DFT results

r2SCAN+rVV10 run on TaS₂(0001) deposited on Cu(111) finished: work of interfacial separation = 1.65 J/m^2, minimum interfacial distance = 2.21 Å, Φ(film) − Φ(substrate) = 1.20 eV
a dielectric-dependent hybrid + spin-orbit coupling run on Pb0.5Ba0.5SnO3/BaSnO3 heterojunction on Pb0.5Ba0.5SnO3(001) finished: hole barrier from the first layer into the second layer = 0.424 eV, calculated band gap E_g of the first layer = 3.03 eV, calculated band gap E_g of the second layer = 3.18 eV
r2SCAN with HSE06 band edges run on Co on CdTe(110) (remark: this method failed a lab check: a barrier's change between two contacts on one III–V crystal; this method failed a lab check: a barrier's change between two nitrides or other such compounds on Si or Ge) finished: φ_Bn = 0.226 eV, φ_Bp = 1.02 eV; vs experiment: Co on CdTe: Schottky barrier for electrons = 0.7 eV (single crystal, n-type, chemically etched (Br in methanol) surface, approximate, I-V)
r2SCAN+rVV10 with HSE06 band edges run on P-4m2 InGaP2(001) [zincblende (100)] on I-4 Cu2ZnSnS4(001), fit 2 finished: hole barrier from the film into the substrate = -0.000714 eV, electron barrier from the substrate into the film = 0.450 eV
r2SCAN+rVV10 run on orthorhombic BaTiO₃(010) deposited on Si₃Ge(112) [diamond structure (110)] finished: work of interfacial separation = 1.83 J/m^2, minimum interfacial distance = 1.69 Å, interface dipole potential step ΔV = -1.33 eV
r2SCAN+rVV10 run on CuZn(110) on Ta-ended Ta2N(10−11) (ε-Fe2N structure) finished: work of separation (WoS) = 3.80 J/m^2, W_adh (upper limit 2 × metal surface energy) = 3.23 J/m^2, θ_c = 0 deg, vertical distance across the interface = 1.69 Å
r2SCAN+rVV10 run on In(101) deposited on YPd₃(100), fit 2 finished: work of interfacial separation = 2.97 J/m^2, minimum interfacial distance = 2.65 Å, Φ(film) − Φ(substrate) = -0.886 eV
r2SCAN+rVV10 with HSE06 band edges run on Hf₅Te₄(100) on CaF₂(110) (remark: this method failed a lab check: a barrier's change between two metals on one substrate) finished: φ_Bn = 1.93 eV, φ_Bp = 7.56 eV